DFT results

- orthorhombic BaPbSr (Pnma): r2SCAN+rVV10 electron effective mass for density of states calculations 0.27 m0, electron effective mass in the lightest direction 0.08 m0, maximum directional electron effective mass 0.56 m0, vertical energy gap from the conduction band edge to the next band up 0.45 eV, density of states effective mass of holes m_dh 0.50 m0, lowest hole effective mass in any crystal direction 0.10 m0
- rhombohedral S4SnSr3 (R3m): DFT (r2SCAN) electron effective mass for density of states calculations 0.86 m0, electron effective mass in the lightest direction 0.41 m0, maximum directional electron effective mass 0.50 m0, vertical energy gap from the conduction band edge to the next band up 0.09 eV, density of states effective mass of holes m_dh 0.21 m0, lowest hole effective mass in any crystal direction 0.20 m0
- Ga2S3 (R-3m): r2SCAN+D4 electron effective mass for density of states calculations 0.62 m0, minimum energy separation to the next conduction band for states near the CBM 2.85 eV, electron effective mass in the lightest direction 0.24 m0, maximum directional electron effective mass 0.34 m0, vertical energy gap from the conduction band edge to the next band up 2.97 eV, density of states effective mass of holes m_dh 4.96 m0
- CsTlGe2I6 (R3): r2SCAN+rVV10 electron effective mass for density of states calculations 0.58 m0, electron effective mass in the lightest direction 0.26 m0, maximum directional electron effective mass 0.54 m0, vertical energy gap from the conduction band edge to the next band up 0.20 eV, density of states effective mass of holes m_dh 0.16 m0, lowest hole effective mass in any crystal direction 0.15 m0
- ScAl3C3 (P63/mmc): r2SCAN+rVV10 electron effective mass for density of states calculations 1.11 m0, electron effective mass in the lightest direction 0.31 m0, maximum directional electron effective mass 0.80 m0, vertical energy gap from the conduction band edge to the next band up 0.30 eV, density of states effective mass of holes m_dh 0.56 m0, lowest hole effective mass in any crystal direction 0.15 m0
- orthorhombic AgCl5Cs2Pb (Ima2): DFT (r2SCAN) electron effective mass for density of states calculations 1.58 m0, electron effective mass in the lightest direction 0.31 m0, maximum directional electron effective mass 15 m0, vertical energy gap from the conduction band edge to the next band up 0.02 eV, density of states effective mass of holes m_dh 4.30 m0, lowest hole effective mass in any crystal direction 1.29 m0
- rhombohedral CaGe3Te4 (R3m): r2SCAN+rVV10 electron effective mass for density of states calculations 0.48 m0, electron effective mass in the lightest direction 0.15 m0, maximum directional electron effective mass 0.42 m0, vertical energy gap from the conduction band edge to the next band up 0.00 eV, density of states effective mass of holes m_dh 2.84 m0, lowest hole effective mass in any crystal direction 0.44 m0
- orthorhombic AsCdNa (Pnma): r2SCAN+rVV10 electron effective mass for density of states calculations 0.02 m0, electron effective mass in the lightest direction 0.02 m0, maximum directional electron effective mass 0.03 m0, vertical energy gap from the conduction band edge to the next band up 0.62 eV, density of states effective mass of holes m_dh 1.29 m0, lowest hole effective mass in any crystal direction 0.55 m0